Crystal; Space group; Case; Functional; Remark; Result; observed
rhombohedral H4LaSc; R-3m, No. 166; -; LDA; -; average DOS within approximately ±0.4 eV of the Fermi level 0.300 states/eV per atom; -
rhombohedral strontium disilicide; R-3m, No. 166; (11-20) slab, 7.8 Å film; PW91; -; calculated band gap 0.00 eV; bulk SrSi2 (SrSi2 type, P4332): band gap = 0.04 eV (thermal gap from carrier density at 180-300 K, Hall carrier density)
orthorhombic Ge3N8Si2Zr; Imm2, No. 44; substitutional gallium impurity at the germanium site (GaGe) (6-fold site), 1 in 6; LDA; doubtful: the moment doesn't fit the electron count, so bands are partly filled on this k-mesh; "calculated width of the largest electronic gap close to EF 1.681 eV; calculated HOMO-LUMO gap 0.000 eV"; -
SnGe; F-43m; -; SevenNet-l3i5 (machine-learned potential); -; ΔE_mix vs. Fd-3m Ge and Fd-3m Sn 7.109 meV/atom; -
orthorhombic FeNi; Pmmn, No. 59; (1 0 0) slab, 5.0 Å film; PBEsol; -; calculated band gap 0.00 eV; -
orthorhombic CoHfIrSi2; Cmme, No. 67; (1 1 0) slab, 7.1 Å film; PBEsol; -; magnetization M 0.00 μ_B/atom; -
CsCl-type RuSi; Pm-3m; (110) surface, 10.3 Å film; PET-OMAD-S (machine-learned potential); -; surface formation energy 1.78 J m-2; -
Al2BP3; Pm; -; PBE; doubtful; conduction-band effective mass 0.41 m₀; -
trigonal Bi2NiPd; P-3m1, No. 164; (10-10) slab, 3.7 Å film; PBE; -; work function φ 4.58 eV; -
orthorhombic Si4TaW; Cmmm, No. 65; (0 1 0) slab, 8.0 Å film; PBE; -; average DOS within approximately ±0.2 eV of the Fermi level 0.391 states/eV per atom; -
In3P2Sb; P3m1; Se substituting for Sb, 1 in 4; RPBE; doubtful: it includes the strain energy of another functional's geometry; energy of substitution -0.68 eV; -
1T-HfS2; P-3m1; sheet, 1 layer; PBE+D3(BJ); -; orientationally averaged effective hole mass (harmonic average) 0.252 m₀; -